Calculated properties

- HfBi2PbO6 (space group R3, no. 146): DFT-HSE06 minimum optical phonon frequency ω_min at the Γ point (imaginary modes negative) 65.75 cm⁻¹